Computed values

hybrid DFT (HSE06) predicts that In on Ga's site next to Mn on Ga's site in wurtzite GaN (P63mc) (charge 0, spin 2, about Cs symmetry, nucleus: N with 3 Ga at 1.94 Å and 1 Mn at 2.03 Å, 2.03 Å from the atom with the most spin) has a principal ¹⁴N hyperfine value (smallest in size) of 2.31 MHz, a principal ¹⁴N hyperfine value (middle in size) of 3.40 MHz, a principal ¹⁴N hyperfine value (largest in size) of 4.95 MHz and a core-polarization part of the isotropic ¹⁴N hyperfine coupling of -0.51 MHz.

HSE06 (partly with r²SCAN force constants) + T-matrix and Boltzmann transport gives the point defect Ni_Al in wurtzite AlN (charge -1, 2 unpaired electrons, no free-carrier scattering, 1e20 defects/cm³, averaged over directions) (remark: the same calculation in r2SCAN missed its lab check on dopants that give free carriers; the defect's scattering is probably a little low; leaves out scattering by the defect's spin or reorientation; from a small supercell, whose images affect the defect strongly; the force constants are rough) a lattice thermal conductivity at 300 K (free paths limited by boundaries to 20 nm) of 28.4 W/(m K), a lattice thermal conductivity at 300 K (free paths limited by boundaries to 100 nm) of 56.2 W/(m K) and a lattice thermal conductivity at 300 K (free paths limited by boundaries to 1000 nm) of 82.7 W/(m K).

DFT (r2SCAN) gives an O atom (bonded to 3 In and 1 Zn; 2.40 Å from the defect) at interstitial H (charge -1; as H on metal; nearest metals In at 1.9 Å, In at 1.9 Å, In at 2.3 Å, In at 3.0 Å and Zn at 3.6 Å) in amorphous In-Zn oxide (In:Zn = 5:1) (remark: such values missed their lab check; a learned potential made the glass; usually not the lowest form at this charge) a quadrupole coupling C_Q of ¹⁷O of -2.25 MHz and a field-gradient asymmetry η of 0.88.

r²SCAN with HSE06 band edges gives Ca on Zr's site in HfZrO4 (P-1) (an ordered alloy) (remark: a further charge may be stable) a highest stable charge of 0.00 e and a lowest stable charge of -2 e.

hybrid DFT (HSE06) gives the Ca_Al–Zr_Al complex in α-Al2O3 (charge -1, spin 1/2, about C3 symmetry, nucleus: O with 4 Al at 1.86 to 1.98 Å, 3.42 Å from the atom with the most spin, mean of 3 alike) a principal ¹⁷O hyperfine value (smallest in size) of -3.68 MHz, a principal ¹⁷O hyperfine value (middle in size) of -3.72 MHz, a principal ¹⁷O hyperfine value (largest in size) of -5.81 MHz and a core-polarization part of the isotropic ¹⁷O hyperfine coupling of 0.29 MHz.

DFT (r2SCAN) gives interstitial argon diffusion in Ir (Fm-3m) (at the highest saddle for diffusion in three dimensions, Ar next to 4 Ir, host Ir displaced off the lattice sites) (remark: rough, from a coarse k-mesh) a relaxation volume of 29.1 Å³.

G0W0@ωB97X-D3(BJ)//ωB97X-D3(BJ) gives gaseous SbEt3 (name: triethylantimony) (remark: not checked against measurements) a binding energy of occupied level 14 (counted from the highest, with levels of like energy grouped) of 23.8 eV and a binding energy of occupied level 15 (counted from the highest, with levels of like energy grouped) of 24.3 eV.

HSE06 ΔSCF on r²SCAN geometries gives an O atom (neighbours Ga at 1.91 Å (which has 5 O), In at 2.00 Å (5 O), In at 2.11 Å (6 O); 2.51 Å from the defect) at interstitial H (charge -1; as H on metal; nearest metals In at 1.8 Å, In at 1.9 Å, In at 2.9 Å, In at 3.0 Å and Ga at 3.7 Å) in non-crystalline In-Ga oxide of metal composition In:Ga = 2:1 (remark: not checked against measurements; a learned potential made the glass; usually not the lowest form at this charge; without the cell's charged background, about 0.2 eV higher per unit of positive charge) a core-level O 1s binding-energy shift (relative to its element's mean in the defect-free film) of -0.77 eV.

ωB97M-V//ωB97X-D3(BJ) predicts that gaseous W(CO)4(NMe3) (name: tetracarbonyl(trimethylamine)tungsten) has a C 2p share of the extra electron's orbital in the relaxed anion of 40 %, a W 5d share of the extra electron's orbital in the relaxed anion of 24 %, a O 2p share of the extra electron's orbital in the relaxed anion of 16 %, a C 2s share of the extra electron's orbital in the relaxed anion of 5 %, a W 6s share of the extra electron's orbital in the relaxed anion of 4 % and a share of the extra electron's orbital in the relaxed anion that lies outside the free atoms' occupied shells of 9 %.

DFT (r2SCAN) predicts that Pca2₁ HfO2 with 3.12% Y on cation sites and 1.56% H on anion sites (stress-free, one quasi-random Hf31YO63H cell, uniform polarization reversal with the polar and spacer layers swapping roles) (remark: not checked against measurements; another path to the same state is lower) has a switching barrier of 68.3 meV per formula unit.

r²SCAN-D4/SMD//B3LYP-D4 predicts that Si-O cleavage by aqueous HF/H3PO4 in a Si(OH)F2-OSi(OH)3 cluster representing SiO2 (3 further explicit waters, etchant at 1 mol/L, its parts already together, associative path) (remark: this method missed its lab check) has a Gibbs energy barrier at 25 °C (largest rise from the reactants or any minimum reached first) of 33.6 kJ/mol and a log10 of the Eyring rate per bond in s⁻¹ (25 °C, 1 mol/L of preassociated etchant) of 6.9.

RPBE ΔSCF on r²SCAN+rVV10 geometries predicts that a surface O atom (bonded to H and Pt; 0.9 Å above the adsorbate-free surface's top heavy atom) beside the adsorbed product of the step Ru(dmbd)(CO)3 → C9H9O3Ru* + H* (Ru(dmbd)(CO)3 dissociates at a C-H bond of one of the diene's methyls; dmbd = 2,3-dimethylbutadiene) on (111) surface of platinum with 25% of its fcc hollows occupied by oxygen in a 2×2 superstructure (coverage 0.94 per nm²) (remark: its lab check passed, but had no case like this; the program warned about the relaxation's electronic state; the product may have lower forms) has a core-level O 1s binding energy (from the Fermi level, calibrated to one measured line) of 529.54 eV.